Calculated properties

## amorphous SiO2 with 4.1 OH per nm², reaction O-[C3H9Si]* + HfCp2Me2 → O-Hf(C5H5)2Me* + [C3H9Si]Me (HfCp2Me2 = bis(cyclopentadienyl)dimethylhafnium) at a full inhibitor layer of (dimethylamino)trimethylsilane (bound by SiMe3(NMe2) + H* → SiC3H9* + C2H7N; 2.8 per nm²), less one molecule per cell,, 1.45 nm² cell
r2SCAN+rVV10 results
remark: not checked against measurements; an unconfirmed saddle; one patch of a glass that a learned potential made; the slab has a lower form
transition-state energy relative to the separated reactants: 1.29 eV
ΔE‡ (from the adsorbed state): 2.07 eV